First-principles data

| compound | symmetry | case | functional | remark | result |
|---|---|---|---|---|---|
| hydroxylated monoclinic ZrO2(-111), with 4.5 bridging OH per nm² | - | Cl atom (in Cl2HHfO; bonded to Hf) of the adsorbed product of the step O-HfCl3* + H2O → O-HfCl2(OH)* + HCl (earlier: HfCl4 binds at O-H and loses Cl as HCl), coverage 0.75 per nm² | HSE06 ΔSCF on r²SCAN+rVV10 geometries | not checked against measurements; the product may have lower forms | Cl 2p3/2 core-electron binding energy shift (ΔCEBE) relative to Cl bound to Hf in an isolated HfCl₄ molecule -3.03 eV |
| clean TiN(100) | - | reaction [C4H10O3Si]H* + MoO2Cl2 → [C4H10O3Si]MoOCl2(OH)* at a full inhibitor layer of butyltrihydroxysilane (bound by Si(nBu)(OH)3 → SiC4H11O3* + ½ H2; 5.6 per nm²), 10 Pa gas pressure, 1.78 nm² cell | transition-state theory on r²SCAN+rVV10 | not checked against measurements; a higher saddle may lie on the way; the product can fall back, so it assumes a further step that takes 1 s; with estimated vibrations | log10 of the site-normalised net rate (s⁻¹) at 250 °C, parallel reactions not considered -31.1; log10 of the site-normalised net rate (s⁻¹) at 400 °C, parallel reactions not considered -27.5; log10 of the site-normalised net rate (s⁻¹) at 550 °C, parallel reactions not considered -25.3 |
| bare a-Al₂O₃ surface | - | surface O atom (bonded to 3 Al; 1.3 Å below the surface's top heavy atom; one of 8 alike) | HSE06 ΔSCF on r²SCAN+rVV10 geometries | one small patch, and a learned potential made the glass | O 1s core-electron binding energy (CEBE) relative to vacuum after calibration to a single measured line 537.52 eV; O 1s binding energy shift relative to the substrate peak 0.69 eV |
| otherwise hydrogen-covered Si₀.₅Ge₀.₅(001)-(2×1) surface | - | reaction Si2H6(g) → SiH3* + SiH3* (dissociative adsorption) at the two atoms of one dimer (bare Si and bare Si), lateral cell area of 2.46 nm² | transition-state theory on ωB97M-V//r²SCAN+rVV10 | r2SCAN+rVV10 missed its lab check on barriers; one random arrangement of the alloy | common logarithm of the barrier-crossing frequency per free site, in s⁻¹, from the gas at 1 Torr and 400 °C 1.9; common logarithm of the barrier-crossing frequency per free site, in s⁻¹, from the gas at 1 Torr and 600 °C 1.9; common logarithm of the barrier-crossing frequency per free site, in s⁻¹, from the gas at 1 Torr and 800 °C 2.0; common logarithm of the barrier-crossing frequency per free site, in s⁻¹, from the gas at 1 Torr and 1000 °C 2.0; log10 of the rate coefficient in s⁻¹ for crossing the barrier out of the adsorbed state at 400 °C 8.5; log10 of the rate coefficient in s⁻¹ for crossing the barrier out of the adsorbed state at 600 °C 9.3 |
| gaseous TiF4(NCMe)⁻ | - | doublet, in loosely held pieces, anion of: (acetonitrile)tetrafluorotitanium | ωB97X-D3(BJ) | - | closest Ti-F distance 1.855 Å; Ti–N distance 6.019 Å |
| reduced-density amorphous InGaZnO₄ (ρ = 5.24 g cm⁻³) | - | In atom (bonded to 5 O; 3.74 Å from the defect) at an O vacancy holding one H (charge +1; as H on metal; the missing O was bonded to 1 In, 1 Ga and 1 Zn; nearest metals In at 2.1 Å, Zn at 2.4 Å, Ga at 3.3 Å, In at 3.5 Å and Zn at 3.7 Å) | LAK on r²SCAN geometries | such values missed their lab check, which had only other elements; a learned potential made the glass; includes a lasting rearrangement of the glass | nuclear quadrupole interaction constant C_Q(¹¹⁵In) 250 MHz |
| Pd₂Si | P-62m | randomly located palladium vacancy defects (V_Pd), 9% of Pd sites, equivalent to 5.8 per 100 total lattice sites | PBEsol | a cell changed shape, which a film might not allow | DOS at EF 0.21 states/(eV atom) |
| Ge-I | - | interstitial zinc, ground-state configuration in each charge state | r²SCAN | - | Ω_rel for q = +1 with EF at the valence-band maximum 17.8 Å3; defect relaxation volume in charge state +1 at EF = E_CBM 25.2 Å3; change in formation energy per unit tensile biaxial strain in the (001) plane for charge state +1 with the Fermi level at the valence band maximum -104 meV/%; dE_f/dε (uniaxial stress ∥ [110], tensile ε > 0, q = +1, EF = E_VBM) -51 meV/% |
| 4H-SiC(0001), with one OH on each top Si atom | - | etch step (*C)3Si(OH) + HBr(g) → (*C)3SiBr + H2O(g) (HBr replacing OH), 0.98 nm² cell | HSE06-D3(BJ)//r²SCAN+rVV10 | on the hexagonally stacked one of this polytype's two terraces | theoretical Eg of the thin slab before reaction, surface states included 3.38 eV; highest occupied level of the slab relative to the vacuum level before reaction -6.29 eV; vacuum-referenced lowest unoccupied eigenvalue of the slab prior to the step -2.91 eV; theoretical post-step slab gap (thin slab, incl. surface states, free of gaseous products) 3.37 eV; E_HOMO of the reacted slab (E_vac = 0, any gas product removed) -6.46 eV; position of the slab's lowest empty electronic level after the step and loss of any gaseous product (vacuum level set to zero) -3.09 eV |
| polar orthorhombic (Pca21) Hf0.5Zr0.5O2 with Ga on 6.25% of the cation sites and compensating vacancies on 1.56% of the O sites | - | (001) film at +2% biaxial strain, one quasi-random Hf15Zr15Ga2O63 cell | r²SCAN+rVV10 | - | CN_eff(O) 3.2; mean O bond length 2.128 Å |
| MoO₂Cl₂* → MoOCl₂* + O* on Mo(110) precovered with 7.1 NH/nm² | - | lateral cell area: 1.12 nm² | harmonic transition-state theory on r²SCAN+rVV10//rev-vdW-DF2 | the same calculation in rev-vdW-DF2 missed its lab check on clean surfaces' barriers; the layer has a lower arrangement that the search missed; the layer rearranges into a higher form than its reference, and a lower one may exist; the search may have missed a lower arrangement of the layer; may be too fast, as any rise to the separated fragments isn't counted | log10 of the reactive uptake coefficient at 300 °C, excluding site blocking by the layer 0.0 |
| In-substituted wurtzite Ga₀.₇₅Sc₀.₂₅N (12.5% cation-site substitution) | - | cell and ions relaxed to zero stress, one Ga₃₀Sc₁₂In₆N₄₈ SQS cell, single ferroelectric domain | HSE06 | the same calculation in r2SCAN+rVV10 missed its lab check | piezoelectric charge coefficient (d33) 8.8 pm/V; piezoelectric charge coefficient (d31) -3.6 pm/V; piezoelectric charge coefficient (d15) -3.4 pm/V; effective piezoelectric coefficient d33,f of a clamped film along c 5.60 pm/V |
| C | Fd-3m | iron substitutional, spin state with total moment 0 μB for defect charge 0 and 1 μB for defect charge -1 | r²SCAN | - | configuration coordinate displacement ΔQ for the 0/-1 transition 0.84 amu^½ Å; maximum atomic displacement between charge states 0 and -1 0.10 Å |
| gaseous FeCp⁻ | - | quintet, anion of: (cyclopentadienyl)iron | r²SCAN-D4//ωB97X-D3(BJ) | the triplet is spin-contaminated, so the true gap may differ much | electronic energy difference (triplet minus quintet) 0.59 eV |
| isolated neutral F–Hg diatomic system | - | pair energy minus the sum of the isolated-atom energies, lowest state found | scalar-relativistic ωB97M-V | not checked against measurements | energy relative to the separated atoms at R = 0.25 Å 6957.8 eV; energy relative to the separated atoms at R = 0.3 Å 4474.1 eV; energy relative to the separated atoms at R = 0.35 Å 3006.5 eV; energy relative to the separated atoms at R = 0.4 Å 2102.5 eV; energy relative to the separated atoms at R = 0.45 Å 1511.2 eV; energy relative to the separated atoms at R = 0.5 Å 1103.9 eV |
| gas-phase reaction SnH3(NHtBu) → SnH3 + NHtBu | - | - | a collision-limit estimate on ωB97M(2)//PBE0-D3(BJ) | not checked against measurements | log10(k∞,max/s⁻¹) at 200 °C -13.3; log10(k∞,max/s⁻¹) at 300 °C -7.7; log10(k∞,max/s⁻¹) at 400 °C -3.8 |
| TiZrPb₂O₆ | R3m | hafnium replacing lead, Wyckoff 3a site, 9-fold coordinated by O, mean neighbour distance 2.77 Å | DD-RSH-CAM | - | shortest Hf–O bond length, q = +2 1.96 Å; Δr(Hf) from the lattice site, q = +2 0.69 Å; shortest Hf–O bond length, q = +1 1.98 Å; Δr(Hf) from the lattice site, q = +1 0.68 Å |
| atomic Cu adsorbed on Al-terminated θ-CuAl2(001) precovered with 10.9 Al per nm² | - | lateral cell area: 1.46 nm² | rev-vdW-DF2 | this method missed its lab check on clean surfaces | formation energy referenced to solid Cu -0.41 eV |
| elementary step CH₃C(O)CHC(CH₂)O* → CH₂C(O)CHC(CH₂)O* + H* on the Si-terminated (011) surface of PtSi (axes b < a < c) | - | - | harmonic transition-state theory on r²SCAN+rVV10//rev-vdW-DF2 | the same calculation in rev-vdW-DF2 missed its lab check on barriers; the barrier may be too low, as DFT didn't follow the whole path | log10(k1/s⁻¹), forward step, T = 200 °C 6.2; log10(k1/s⁻¹), forward step, T = 300 °C 7.3; log10(k1/s⁻¹), forward step, T = 400 °C 8.0; log10 of the reverse reaction rate per site in s⁻¹ at unit coverages and 300 °C 3.3 |
| (0001) LaF₃ surface | - | reaction LaI* + F* + HI(g) → LaI2* + HF(g) at a top La atom (originally bonded to 9 F), A = 1.33 nm² per surface cell | rev-vdW-DF2//r²SCAN+rVV10 | not checked against measurements | energy change on ligand uptake -0.03 eV |
| thermal ALD of Ru on Ru(0001) from Ru(dmpd)2, then O2, then NH3 | - | doses: 10 Pa for 2 s then 100 Pa for 10 s then 100 Pa for 10 s, with 5 s purges, dmpd: 2,4-dimethylpentadienyl | a mean-field microkinetic model on r²SCAN+rVV10//rev-vdW-DF2 (worse than guessing on published processes) | this model missed its lab check; the model has no sink for the precursor's carbon, so any that stays limits growth | minimum temperature of the ALD window, scanned from 50 to 400 °C 325 °C |
| rutile GeO₂ | P4₂/mnm | interstitial hydrogen | DD-RSH-CAM + a hydrogenic model with r²SCAN's band mass | the host's gap may be too wide; this method missed its lab check | ε(0/+) − Ev 5.21 eV; Ec − ε(0/+) 0.02 eV |
| monoclinic HfO₂ | - | tellurium replacing oxygen, O site with 4 Hf ligands, mean bond length 2.20 Å, net spin moment 1 μB when the charge is +3 and 0 μB when it is +2, metastable geometry at charge +2 | HSE06 | it has rearranged away from the named sites; one charge is never the lowest (negative U); the host also self-traps holes; such energies were too low in their lab check | Eem^vert (h⁺ capture, initial q = +2) 1.20 eV; vertical absorption energy for exciting a valence band electron to the defect at charge +3 3.71 eV |
| one Sb atom on substrate-free monolayer 1H-WS₂ with a W-centred vacancy including three of its first-shell S atoms (cut from the top face) | - | adsorption site on approach from below | r²SCAN+rVV10 | - | net Bader charge of Sb 0.40 e; atomic moment of antimony by Hirshfeld analysis 0.07 Bohr magnetons; M_tot 1 Bohr magnetons; closest Sb–W distance 2.77 Å |
| Ir(C₂H₄)(acac)* → Ir(C₂H₄)* + acac* on Ir(111) | - | acac: acetylacetonate | harmonic transition-state theory on optB88-vdW//rev-vdW-DF2 | the same calculation in rev-vdW-DF2 missed its lab check on barriers; no saddle, and the path may rise further | log10(k1/s⁻¹), forward step, T = 200 °C 9.3; log10(k1/s⁻¹), forward step, T = 300 °C 10.2; log10(k1/s⁻¹), forward step, T = 400 °C 10.8; log10 of the reverse reaction rate per site in s⁻¹ at unit coverages and 300 °C 10.0 |
| wurtzite AlN with Y on 50% of the cation sites | - | stress-free, one quasi-random Al24Y24N48 cell | r²SCAN+rVV10 | - | mean Born effective charge of aluminum at right angles to the c axis 2.65 e; mean BEC of Al along c 2.73 e; mean Born effective charge of yttrium at right angles to the c axis 3.16 e; mean BEC of Y along c 3.39 e; mean Born effective charge of nitrogen at right angles to the c axis -2.90 e; mean BEC of N along c -3.06 e |
| gaseous ZnCl2(C2H4) | - | name: dichloro(ethylene)zinc | PBE0-D3(BJ)//ωB97X-D3(BJ) | not checked against measurements; DFT may falsely share the charge between the ion's pieces | adiabatic IP (cation fragments into a weakly bound complex) 9.68 eV |
| amorphous HfAl2O5 | - | reaction Hf-O + H2O → Hf-OH + H-O of one molecule with one Hf-O bond, at one 2.07 Å bond picked for a low transition state, with the attacked Hf bonded to 7 O, and the leaving O to 2 Al and 1 Hf at angles of 103° and 104° to the bond | transition-state theory on r²SCAN+rVV10 | not checked against measurements; a learned potential made the glass; other bonds change too; may be several orders of magnitude too high; the search is unsure in glasses with a metal; the attacked bond doesn't fully break; no tunnelling or back reaction | log₁₀ of the elementary-step rate constant in s⁻¹ once the molecule has reached the bond, at 25 °C 7.5 |
| MoF6 adsorbed on bare β-Ga2O3(010) | - | coverage 0.73 per nm², intact | r²SCAN+rVV10 | partly dissociated, with a bond stretched by over 18%; the surface is metastable, as it has a lower form; at best metastable, as a reacted form is lower in r2SCAN+rVV10; a bond of the surface opens | shortest F-Ga bond length between adsorbate and surface 1.83 Å; shortest Mo-O bond length between adsorbate and surface 1.73 Å; largest Mo-F bond length change upon adsorption 0.344 Å |
| single Na interstitial in bond-switching amorphous SiO₂ of ordinary density | - | defect charge +1, ensemble average over cells | r²SCAN | the glass is a bond-switching model | Bader net charge qB of Na at the initial site of the migration path 0.93 e; net spin moment at the initial site of the migration path 0 Bohr magnetons; nearest-neighbor distance of Na in the initial state of migration 2.40 Å; glass strain energy at the initial minimum of the migration path 0.34 eV |
| In-substituted 4H-SiC (P63mc, 2.08% of Si atoms replaced, dopant density 1.0×10²¹ cm⁻³) | - | periodic array of neutral dopants, site beside 4 C (hexagonal), at the undoped r2SCAN lattice, a competing form, moved to the site beside 4 C (quasi-cubic), site symmetry 3m | r²SCAN | not checked against measurements | energy relative to the preferred configuration with 3m site symmetry 0.05 eV; avg. NN bond length at the In atom 2.126 Å; shortest nearest-neighbour bond length at the indium atom 2.123 Å; longest bond length around In 2.127 Å; off-centre displacement of indium 0.01 Å |
| Ru at the Σ5 symmetric tilt grain boundary on the (210) plane with [001] tilt axis in fcc Rh | - | areal solute density 1/0.81 nm⁻² | RPBE | the same calculation in r2SCAN missed its lab check | impurity segregation energy from substitutional solution in bulk rhodium, energetically most favourable site (negative if bound) -0.05 eV |